First-principles data

Calculations on Ag_i in ferroelectric orthorhombic ZrO2 with G0W0 from r2SCAN + r2SCAN relaxation energies (remark: a lower state may be missing; less sure for a partly filled d or f shell; the carriers may be the host's own; the host's gap may be too narrow; not converged with the cell's size; not checked against measurements) yield a triple donor level (3+/2+) above Ev of 0.74 eV, a double donor level (2+/+) above Ev of 1.20 eV and a transition level (+/-) above Ev of 4.34 eV.